Computed values

PBE0-D3(BJ)/SMD//B3LYP-D4 predicts that aqueous-phase scission of the germanium–silicon bond in GeH3-SiH3 (a molecular model for SiGe) by the F⁻ ion (explicit solvation by 3 extra waters, 1 molar etchant, direct channel, not via an adduct) (remark: this method missed its lab check; no saddle was found, so a constrained structure stands in for it; in ωB97M-V/SMD it lies below a neighboring minimum, so is no barrier from that side) has a TS1 Gibbs energy minus the sum of the isolated reactant Gibbs energies (Ge-F formation, Ge-Si scission, T = 25 °C) of 157.4 kJ/mol and a G(TS2) − ΣG(isolated reactants) for the Ge–O bond-forming step at 25 °C of 162.9 kJ/mol.
LC-ωPBE-D3(BJ)/SMD//B3LYP-D4 gives the reaction of OH⁻ with GeH2(GeH3)-H (a germanium cluster model) in water that breaks the Ge–H bond (explicit solvation by 3 extra waters, 1 molar etchant, direct channel, not via an adduct) (remark: this method missed its lab check; no saddle was found, so a constrained structure stands in for it) a Gibbs energy of the first transition state relative to the separated reactants (Ge-O forms, Ge-H breaks and H transfer, 25 °C) of 132.3 kJ/mol.